DFT results

formula	space group	system	functional	density of states N(E) averaged over approximately E_F ± 0.2 eV [states/eV per atom]
Sc2Ga3	#71	ε_biax = +1.5% in the (100) plane	OFR2	0.681
iridium diboride	#59	at a pressure of 5 GPa	WC	0.268